Q: What does RPBE give for hexagonal close-packed magnesium metal (at p = 0.5 GPa) (remark: doubtful)?
A: The mean Fermi speed is 9.128 10⁵ m/s.

Task: estimate the GGA-PBEsol result for tetragonal Cu₂InSn [P4/mmm].
Answer: mean Fermi speed 10.29 10⁵ m/s

Q: What does GGA-PBE give for tetragonal ordered Al₀.₅Ga₀.₅ [P4/mmm] (at p = 8 GPa)?
A: The mean Fermi speed is 15.32 10⁵ m/s.

Q: What does GGA-PBEsol give for hexagonal germanium carbide (GeC) [P6̄m2]?
A: The mean Fermi speed is 10.13 10⁵ m/s and the total-energy difference E − E_Cm is 813.3 meV atom⁻¹.

Task: estimate the PBE+D3(BJ) result for trigonal AgCu₂In [P3m1].
Answer: mean Fermi speed 9.268 10⁵ m/s

Q: What does LDA give for SnGe [R-3m] (remark: doubtful)?
A: The mean Fermi speed is 7.232 10⁵ m/s.

Task: estimate the GGA-PBE result for trigonal TiMoN₂ [P3̄m1].
Answer: mean Fermi speed 3.582 10⁵ m/s

Q: What does LAK give for orthorhombic NiCu [Cmmm]?
A: The mean Fermi speed is 3.516 10⁵ m/s.